dimerized Si0.5Ge0.5(100) with OH at the Si end and H at the Ge end of each dimer, on alternating sides of the row, etch step (*Ge)2(*GeH)Si(OH) + H2O(g) + H2O(g) → (*Ge)2Si(OH)2 + *GeH2 + H2O(g) (H2O breaking the Si-Ge dimer bond, with a second H2O as the proton's relay), fourfold-coordinated Si, initially 1.66 Å from O and 2.39/2.39/2.46 Å from its Ge neighbors, 2.46 Å bond dissociates, 1.22 nm² simulation cell by r2SCAN+rVV10 (remark: its k-points omit Γ, so the gap may be too wide; one random arrangement of the alloy) => calculated thin-slab energy gap before the reaction step, taking surface states into account 1.49 eV, calculated electronic gap of the thin slab model at the TS geometry, counting surface states 1.48 eV, calculated E_LUMO − E_HOMO of the reacted thin slab (surface states counted, any gas product removed) 1.49 eV
hydroxylated wurtzite ZnO(10-10), with 3.0 terminal OH, 3.0 bridging OH and 3.0 H2O per nm², etch step *Zn + *OH + HF(g) + HF(g) → *Zn-F + HF(g) + H2O(g) (HF turning OH into H2O, with a second HF as the proton's relay), periodic slab with a lateral area of 1.34 nm² by HSE06-D3(BJ)//r2SCAN+rVV10 (remark: the saddle covers only a later part of the step) => calculated electronic gap of the thin slab model at the TS geometry, counting surface states 3.11 eV
α-cristobalite SiO2(101) at a hydroxyl coverage of 4.9 nm⁻² (one OH per silanol Si), reaction O-TaCl3(OH)* + H2O → O-TaCl2(OH)2* + HCl (co-reactant's ligand exchange; following O-H* + TaCl5 → O-TaCl4* + HCl and then O-TaCl4* + H2O → O-TaCl3(OH)* + HCl; the grafted Ta is bonded to one O and one OH of the surface), periodic cell with a 1.63 nm² cross section by HSE06-D3(BJ)//r2SCAN+rVV10 => calculated E_LUMO − E_HOMO of the thin slab before the step (surface states counted) 4.96 eV, highest occupied orbital energy E_HOMO of the unreacted slab (vacuum level at zero) -8.69 eV, slab LUMO energy relative to vacuum before the reaction step -3.73 eV, calculated electronic gap of the thin slab model with its surface states following the reaction and release of any volatile product 5.25 eV, slab HOMO energy vs. vacuum after reaction (any gas-phase product removed) -8.54 eV, energy of the slab's lowest unoccupied state relative to the vacuum level after reaction and removal of any gas-phase product -3.29 eV
hydroxylated α-Al2O3(0001) with 15.3 bridging OH per nm², reaction O-H* + Sn(iPr)(NMe2)3 → O-Sn(iPr)(NMe2)2* + HNMe2 (first ligand exchange), periodic cell with a 1.37 nm² cross section by HSE06-D3(BJ)//r2SCAN+rVV10 (remark: the saddle may be that of another motion) => calculated E_gap (thin slab, incl. surface states, TS) 4.42 eV
F/H-terminated AlN(10-10) (one F per surface Al, one H per surface N), etch step *Al + *NH2 + HF(g) → *Al-F + NH3(g) (HF turning NH2 into NH3; once the site has reacted with 1 HF), periodic slab with a lateral area of 0.93 nm² by HSE06-D3(BJ)//r2SCAN+rVV10 (remark: the saddle covers only a later part of the step) => calculated electronic gap of the thin slab model at the TS geometry, counting surface states 5.46 eV
β-Si3N4(0001) terminated with 6.0 NH2 and 6.0 NH groups per nm², reaction Al-N-H* + AlMe3 → Al-N-AlMe2* + CH4 (next cycle's ligand exchange; following N-H* + AlMe3 → N-AlMe2* + CH4 and then N-AlMe2* + NH3 → N-AlMe(NH2)* + CH4 and then N-AlMe(NH2)* + NH3 → N-Al(NH2)2* + CH4; the grafted Al is bonded to one N and two NH2 of the surface), periodic cell with a 1.50 nm² cross section by HSE06-D3(BJ)//r2SCAN+rVV10 => calculated E_LUMO − E_HOMO of the thin slab before the step (surface states counted) 4.17 eV, highest occupied orbital energy E_HOMO of the unreacted slab (vacuum level at zero) -5.02 eV, slab LUMO energy relative to vacuum before the reaction step -0.85 eV
hydrogen-passivated Ge(100)-2×1 surface with one hydrogen atom on each dimer atom, etch step (*Ge)2(*GeH)GeH + F2(g) → (*Ge)2(*GeH)GeF + HF(g) (F2 replacing H), periodic slab with a lateral area of 1.28 nm² by r2SCAN+rVV10 (remark: its k-points omit Γ, so the gap may be too wide) => calculated thin-slab energy gap before the reaction step, taking surface states into account 1.39 eV, calculated E_LUMO − E_HOMO of the reacted thin slab (surface states counted, any gas product removed) 1.39 eV
bare monoclinic ZrO2(001), etch step (*Cl)3(*O)(*OH)ZrCl → the surface without it + ZrCl4(g) (ZrCl4 leaving; once the site has reacted with 4 HCl), 1.07 nm² cell by r2SCAN+rVV10 (remark: the surface is metastable, as it has a lower form) => calculated thin-slab energy gap before the reaction step, taking surface states into account 3.52 eV, calculated E_LUMO − E_HOMO of the reacted thin slab (surface states counted, any gas product removed) 3.97 eV
otherwise clean GaP(001)-2×4 with mixed dimers, reaction AsH2C(CH3)3(g) + Cl* → AsHC(CH3)3* + HCl(g) (exchange with a surface group; the molecule's H atom bonds to the surface group's Cl atom, and the rest of the molecule stays on the surface) at a surface Ga atom, a neighbouring P bears H, 2.36 nm² cell by r2SCAN+rVV10 (remark: its k-points omit Γ, so the gap may be too wide) => calculated E_LUMO − E_HOMO of the thin slab before the step (surface states counted) 1.47 eV, calculated E_gap (thin slab, incl. surface states, TS) 1.41 eV, calculated electronic gap of the thin slab model with its surface states following the reaction and release of any volatile product 1.39 eV
clean AlAs(001)-c(4×4)β surface, reaction HCl(g) → Cl* + H* (dissociative adsorption) at the two atoms of one dimer (bare As and bare As), dimer in the middle of its block, 1.28 nm² surface cell by HSE06-D3(BJ)//r2SCAN+rVV10 (remark: its k-points omit Γ, so the gap may be too wide) => calculated E_LUMO − E_HOMO of the thin slab before the step (surface states counted) 1.63 eV, highest occupied orbital energy E_HOMO of the unreacted slab (vacuum level at zero) -5.55 eV, slab LUMO energy relative to vacuum before the reaction step -3.92 eV, calculated E_gap (thin slab, incl. surface states, TS) 1.45 eV, calculated electronic gap of the thin slab model with its surface states after reaction and before any product desorbs 1.34 eV
4H-SiC(0001) surface with each topmost Si atom terminated by one H atom, etch step (*C)SiF3 + HF(g) + H2O(g) → *CH + H2O(g) + SiF4(g) (HF breaking the last Si-C back bond, with H2O as the proton's relay; once the site has reacted with 2 HF), periodic slab with a lateral area of 0.98 nm² by HSE06-D3(BJ)//r2SCAN+rVV10 (remark: may include the relief of strain in an etched pit; on the hexagonally stacked one of this polytype's two terraces) => calculated E_LUMO − E_HOMO of the reacted thin slab (surface states counted, any gas product removed) 3.40 eV, slab HOMO energy vs. vacuum after reaction, with any gas-phase product removed -6.39 eV, slab LUMO energy vs. vacuum after reaction, with any gas-phase product removed -2.99 eV
H/Si(001)-(2×1) surface subjected to −3.0% in-plane biaxial strain, neutral Al atom on Si's site, periodic cell with a 2.22 nm² cross section by HSE06-D3(BJ)//r2SCAN+rVV10 (remark: its electronic state is in doubt; its k-points omit Γ, so the gap may be too wide) => calculated gap of the thin slab with its surface states (with Al in the fourth atomic layer (under a dimer row)) 0.21 eV, highest occupied level of the slab (with Al in the fourth atomic layer (under a dimer row), relative to vacuum) -5.06 eV, lowest unoccupied level of the slab (with Al in the fourth atomic layer (under a dimer row), relative to vacuum) -4.85 eV, calculated E_g,slab (with surface states) for Al in the sixth layer 0.17 eV, highest occupied level of the slab (with Al in the sixth atomic layer, relative to vacuum) -4.98 eV, lowest unoccupied level of the slab (with Al in the sixth atomic layer, relative to vacuum) -4.81 eV